First-principles data

Formula & Space group & Functional & Remark & Formation energy [eV/atom] \\
\hline
Mg2CdZnTe4 & I-42m & HSE06 & - & -0.82 \\
InGaAlAs₃ & Imm2 & r²SCAN & - & -0.47 \\
In₄Ga₂P₃As₃ & P3m1 & AM05 & - & -0.23 \\
Sc₄As₃S & Cmmm & r2SCAN+SOC & - & -1.78 \\
Pt7Sb & Fm-3m & LDA & - & -0.10 \\
Ba₂TlO₃Br & P4/nmm & r²SCAN & - & -2.15 \\
AgCu2Al2 & Cm & r²SCAN & - & -0.10 \\
Pt5Ga & P-62m & GGA-PBEsol & - & -0.21 \\
NbMo₂Si₆ & C222 & r2SCAN+rVV10 & - & -0.48 \\
Sr₂Bi₂S₅ & C2/m & r2SCAN+D3(BJ)-ATM & doubtful: it includes the strain energy of another functional's geometry & -1.32 \\
Ga₅N₂As₃ & R3m & optB88-vdW & - & -0.18 \\
ScLuTe3 & Cmc21 & SOGGA11 & doubtful: it includes the strain energy of another functional's geometry & -1.43 \\